PET-MAD-S 1.6 (machine-learned potential) predicts that Hf5C4N (C2/m) (remark: without LO-TO splitting) has a highest optical phonon frequency at Γ of 652 1/cm.
r2SCAN meta-GGA gives Hf3ZrC4 (P4/mmm) a V/N of 13 Å³/atom.